First-principles data

DFT-LDA gives PtLa (#194) a N(E) within ~0.2 eV of E$_{F}$ of 0.547 states/eV per atom and a mean Fermi velocity ⟨v$_{F}$⟩ of 5.638 10⁵ m/s.
DFT (r2SCAN) gives Zn$_{2}$Ni$_{4}$Sc$_{3}$ (#12) a N(E) within ~0.2 eV of E$_{F}$ of 0.539 states/eV per atom, a Hill shear modulus of 41.77 GPa, an isotropic Young's modulus in the Voigt–Reuss–Hill (VRH) scheme of 111.9 GPa, a polycrystalline Poisson's ratio ν (Hill average) of 0.339, a polycrystalline longitudinal sound velocity of 5.219 km/s and a polycrystalline shear wave velocity of 2.574 km/s.
DFT-LDA gives Au$_{3}$Co$_{2}$Ti$_{3}$ (#189) ([11$\bar{2}$0], [0001] shear strain component = +1.12%) a N(E) within ~0.2 eV of E$_{F}$ of 0.732 states/eV per atom, an E(ε) − E(0) of 0.309 meV per atom and a σ$_{shear}$ of 0.627 GPa.
MS-B86bl gives SbB2NAs2 (Imm2) (at 2 GPa) a N(E) within ~0.2 eV of E$_{F}$ of 0.224 states/eV per atom.